According to rev-vdW-DF2, the reaction Al(N(CH3)2)(acac)* → Al(acac)* + N(CH3)2* on Al-terminated Ni2Al3(10-11) (acac: acetylacetonate) has a Al-N distance in the transition state (breaking bond) of 3.41 Å, a magnitude of the transition state's imaginary frequency (rigid slab) of 80 cm-1, a net Bader charge on the adsorbate in the transition state of -2.46 e and a zero-point correction to the forward barrier of -0.08 eV.
According to rev-vdW-DF2, the reaction Al(N(CH3)2)(dmap)* → Al(N(CH3)2)* + dmap* on Al/Cu-terminated η2-CuAl(001) (axes b < c < a) (dmap: 1-dimethylamino-2-propoxide) has a Al-N distance in the transition state (breaking bond) of 3.94 Å, a magnitude of the transition state's imaginary frequency (rigid slab) of 52 cm-1, a net Bader charge on the adsorbate in the transition state of -1.19 e and a zero-point correction to the forward barrier of -0.10 eV.